First-principles data

formula; symmetry; theory; result
Zn3Ni2Sc2; C2/m, #12; r2SCAN meta-GGA; "electrons per atom (filled shells, Sc 3d) 2.1; band centre from the Fermi level (filled shells, Sc 3d) -2.02 eV; electrons per atom (filled shells, Ni 3d) 9.0; band centre from the Fermi level (filled shells, Ni 3d) -2.04 eV; electrons per atom (filled shells, Zn 3d) 9.9; band centre from the Fermi level (filled shells, Zn 3d) -7.41 eV"
C13H21BrMgO; P-1, #2; r²SCAN+rVV10; "electrons per atom (filled shells, Br 4p) 5.7; band centre from the valence band top (filled shells, Br 4p) -2.43 eV"
ordered SrAu2Ga1.5Al0.5; P-4m2, #115; r2SCAN meta-GGA; "electrons per atom (filled shells, Au 5d) 9.6; band centre from the Fermi level (filled shells, Au 5d) -5.13 eV; electrons per atom (filled shells, Ga 4s) 1.5; band centre from the Fermi level (filled shells, Ga 4s) -6.36 eV; electrons per atom (filled shells, Ga 4p) 2.6; band centre from the Fermi level (filled shells, Ga 4p) -2.98 eV"
Tl3As2Br9; Cm, #8; r²SCAN+rVV10; "electrons per atom (filled shells, Br 4p) 5.3; band centre from the valence band top (filled shells, Br 4p) -2.07 eV"